According to DFT-PBE, IrCsS2 (space group P-3m1, No. 164) has a ΔEf of -0.62 eV per atom.
According to DFT-r2SCAN, Nb2NaO4Br3 (space group Cmm2, No. 35) has a ΔEf of -2.19 eV per atom.
According to DFT-PBEsol, tetragonal SnPbF4 has a ΔEf of -2.27 eV per atom.
At the DFT-HSE06 level, Nb2O3BrCl3 (space group Pna2_1, No. 33) shows a calculated minimum direct energy gap of 3.30 eV.
At the r2SCAN, Reuss's bound at 300 K level, Al9Au (space group Cmcm, No. 63) shows a Reuss bulk modulus KR at 300 K (r2SCAN) of 89.8 GPa.
Experimentally, NaSn (I41/acd) has a formation enthalpy of -12 kcal/mol, or -0.26 eV/atom (298 K). According to r2SCAN+rVV10, NaSn (space group P4/mmm) has a ΔEf of -0.22 eV per atom.
At the DFT-r2SCAN level, LuRuCH (space group Pmmm, No. 47) shows a volume per atom of 11.8 Å^3/atom.
At the DFT-r2SCAN level, AlCaLi (space group Imma, No. 74) shows a total magnetic moment per atom of 0.00 μB per atom.